Computed values

Q: What does LDA give for 1T-PdTe2 (-2.25% [0001] uniaxial strain)?
A: The lowest optical phonon at the zone centre (negative if imaginary) is 83.35 cm⁻¹.